Within r2SCAN meta-GGA, triclinic ordered MgIn0.25Ga1.75Te4 (P1, No. 1) is found to have an atomic volume of 33 Å³ per atom.
GaAlTe2 (R3m) was studied in r2SCAN+rVV10, where its atomic volume equals 31 Å³ per atom.